{"formula": "TiAs", "sg": "F-43m", "observed": "TiAs (P63/mmc): formation enthalpy = -149.7 kJ/mol", "xc": "DFT (PBE)", "formation energy from the elements [eV atom⁻¹]": -0.28}
{"formula": "Sn2SbCl", "sg": "P-6m2", "xc": "DFT-LDA", "remark": "doubtful: it includes the strain energy of another functional's geometry", "formation energy from the elements [eV atom⁻¹]": -0.35}
{"formula": "ordered Mo0.625W0.375", "sg": "Im-3m", "xc": "AM05", "remark": "doubtful: it includes the strain energy of another functional's geometry", "formation energy from the elements [eV atom⁻¹]": 0.01}
{"formula": "Pd4WNb3Si4", "sg": "Pm", "xc": "MACE-MPA-0 (machine-learned potential)", "formation energy from the elements [eV atom⁻¹]": -0.60}
{"formula": "In2KCAs", "sg": "P4mm", "xc": "DFT (PBE)", "formation energy from the elements [eV atom⁻¹]": 0.43}
{"formula": "6H-SiC", "sg": "P63mc", "case": "started as P63mc", "observed": "formation enthalpy = -65.2 kJ/mol, or -0.338 eV/atom (6H, 298 K)", "xc": "revPBE", "formation energy from the elements [eV atom⁻¹]": -0.23}
{"formula": "PtHgSb3", "sg": "I4mm", "xc": "PBE+D3(BJ)", "formation energy from the elements [eV atom⁻¹]": 0.10}
{"formula": "GaIn2HgMg2", "sg": "Pm", "xc": "DFT (PBEsol)", "formation energy from the elements [eV atom⁻¹]": -0.11}
{"formula": "ordered GaP0.75As0.25", "sg": "Pm", "xc": "DFT-LDA", "remark": "doubtful: it includes the strain energy of another functional's geometry", "formation energy from the elements [eV atom⁻¹]": -0.36}
{"formula": "AlInSc3N5", "sg": "I4mm", "xc": "DFT (PBEsol)", "formation energy from the elements [eV atom⁻¹]": -1.40}
{"formula": "Sn2AlAgK4", "sg": "C2/m", "xc": "DFT (PBEsol)", "formation energy from the elements [eV atom⁻¹]": -0.15}
{"formula": "Pb4SnSSe4", "sg": "I4mm", "xc": "PET-MAD-S 1.6 (machine-learned potential)", "remark": "doubtful: it includes the strain energy of another functional's geometry", "formation energy from the elements [eV atom⁻¹]": -0.63}
{"formula": "SbB7P8", "sg": "P-6m2", "xc": "DFT-LDA", "remark": "doubtful: it includes the strain energy of another functional's geometry", "formation energy from the elements [eV atom⁻¹]": 0.36}
{"formula": "Rh4EuB4", "sg": "P4_2/nmc", "xc": "PBE+U", "formation energy from the elements [eV atom⁻¹]": -0.44}
{"formula": "CuCl2", "sg": "P-3m1", "observed": "CuCl2 (C2/m): formation enthalpy = -220.1 kJ/mol (298 K)", "xc": "MACE-MPA-0 (machine-learned potential)", "remark": "doubtful: it includes the strain energy of another functional's geometry", "formation energy from the elements [eV atom⁻¹]": -0.54}
{"formula": "BaB2C6", "sg": "Amm2", "xc": "DFT (PBE)", "formation energy from the elements [eV atom⁻¹]": -0.24}